Computed values

PET-OMat-S (machine-learned potential) run on Hf4ZrC5 (I4/mmm), +1.5% biaxial strain in the (001) plane finished: total energy per atom referenced to zero strain = 9.106 meV/atom, average in-plane stress (σ_xx + σ_yy)/2 (tensile > 0) = 7.464 GPa
MACE-MPA-0 (machine-learned potential) run on PbCaRu2O6 (I-42m, tetragonal), -3% strain applied along the [100] axis finished: total energy per atom referenced to zero strain = 3.516 meV/atom, uniaxial normal stress (compression negative) = -3.037 GPa
PBEsol run on Ga5P2As3 (Imm2), +2% uniaxial strain along [010] finished: total energy per atom referenced to zero strain = 3.083 meV/atom, uniaxial normal stress (compression negative) = 2.348 GPa
SevenNet-0 (machine-learned potential) run on TaNbCN (R3m, rhombohedral), shear strain of +6.75% between the [1-100] and [0001] directions finished: total energy per atom referenced to zero strain = 19.55 meV/atom, shear stress τ = 9.323 GPa
LDA run on Na2O (Fm-3m), +2.4% uniaxial strain along [111], other dimensions held finished: total energy per atom referenced to zero strain = 2.115 meV/atom, uniaxial normal stress (compression negative) = 2.106 GPa
r2SCAN run on matlockite-type BaFI, -0.75% strain applied along the [110] axis finished: total energy per atom referenced to zero strain = 0.228 meV/atom, uniaxial normal stress (compression negative) = -0.332 GPa
PBEsol run on cadmium(II) iodide, sheet, biaxial in-plane strain ε = +4% finished: total energy per atom referenced to zero strain = 16.58 meV/atom, mean in-plane 2D stress (positive = tensile) = 1.226 N/m
MACE-MPA-0 (machine-learned potential) run on In2GeSiO7 (Cm), +1.5% biaxial strain in the (001) plane finished: total energy per atom referenced to zero strain = 2.952 meV/atom, average in-plane stress (σ_xx + σ_yy)/2 (tensile > 0) = 2.429 GPa
PET-OMAD-S (machine-learned potential) run on LiNbO3-type lithium metatantalate, (11-20) in-plane biaxial strain of +2.4%, no out-of-plane cell relaxation finished: total energy per atom referenced to zero strain = 11.52 meV/atom, average in-plane stress (σ_xx + σ_yy)/2 (tensile > 0) = 6.859 GPa
PBEsol run on GaAlN2 (P3m1), +2% uniaxial strain along [0001], other dimensions held finished: total energy per atom referenced to zero strain = 4.974 meV/atom, uniaxial normal stress (compression negative) = 7.424 GPa
PBE run on silicon dioxide (P6222, hexagonal), -0.75% strain applied along the [0001] axis finished: total energy per atom referenced to zero strain = 0.256 meV/atom, uniaxial normal stress (compression negative) = -0.733 GPa
PET-OMat-S (machine-learned potential) run on defect chalcopyrite ZnGa2Se4 (I-4), +2% biaxial strain in the (001) plane finished: total energy per atom referenced to zero strain = 3.302 meV/atom, average in-plane stress (σ_xx + σ_yy)/2 (tensile > 0) = 1.030 GPa
PET-MAD-S 1.6 (machine-learned potential) run on Sc6GaN7 (Immm), +0.5% biaxial strain in the (100) plane finished: total energy per atom referenced to zero strain = 0.805 meV/atom, average in-plane stress (σ_xx + σ_yy)/2 (tensile > 0) = 2.317 GPa
PBEsol run on In3Ga2Al2As7 (R3m, rhombohedral), ε_biax = +0.5% in the (0001) plane finished: total energy per atom referenced to zero strain = 0.480 meV/atom, average in-plane stress (σ_xx + σ_yy)/2 (tensile > 0) = 0.655 GPa
MACE-MPA-0+D3(BJ) (machine-learned potential) run on BaCaTi2O6 (Imm2, orthorhombic), ε_biax = +1% in the (001) plane finished: total energy per atom referenced to zero strain = 2.687 meV/atom, average in-plane stress (σ_xx + σ_yy)/2 (tensile > 0) = 3.454 GPa
MACE-MPA-0 (machine-learned potential) run on KNbO2S (P4mm, tetragonal), ε_biax = +4.5% in the (001) plane finished: total energy per atom referenced to zero strain = 43.88 meV/atom, average in-plane stress (σ_xx + σ_yy)/2 (tensile > 0) = 7.845 GPa